| formula | system | functional | remark | result |
|---|---|---|---|---|
| bare monoclinic HfO2(-111) | Co atom (in C12H10Co2O6; bonded to 5 C and Co, and to O of the surface) of reacted dicobalt hexacarbonyl tert-butylacetylene (rearranged), coverage 0.76 per nm² | r2SCAN ΔSCF on r2SCAN+rVV10 geometries | not checked against measurements; other products may be lower; less sure, as electrons probably drifted into a level that the hole pulls down; less sure for a transition metal in a compound | core-level Co 2p3/2 binding-energy shift (relative to Co bonded to 5 C and Co in gaseous CCTBA) -0.15 eV; final-state (screening) part of the Co 2p3/2 shift (relative to Co bonded to 5 C and Co in gaseous CCTBA) -0.88 eV |
| pristine Co(0001) | surface Co atom (bonded to 9 Co, and to O of the adsorbate; 0.1 Å above the adsorbate-free surface's top heavy atom) beside intact adsorbed tricarbonyl(1,3-cyclohexadiene)ruthenium, adsorption density 1.19 nm⁻² | r2SCAN ΔSCF on r2SCAN+rVV10 geometries | its lab check passed, but had no case like this; about the mean of a spin-split line | core-level Co 2p3/2 binding-energy shift (relative to the substrate's own line) -0.17 eV; initial-state part of the Co 2p3/2 shift (relative to the substrate's own line) -0.17 eV; final-state (screening) part of the Co 2p3/2 shift (relative to the substrate's own line) 0.00 eV |